DFT results

cubic magnesium telluride MgTe [Fm-3m, no. 225] (+0.5% equibiaxial strain in (001)) was studied in r²SCAN, where its total energy per atom referenced to zero strain equals 0.428 meV atom⁻¹ and its mean in-plane stress σ∥ (positive = tensile) equals 0.519 GPa.

Pb2MgSnTe4 [R3m] (-1% biaxial strain in the (11-20) plane) was studied in CHGNet 0.3.0 (machine-learned potential), where its total energy per atom referenced to zero strain equals 0.185 meV atom⁻¹ and its mean in-plane stress σ∥ (positive = tensile) equals -0.211 GPa.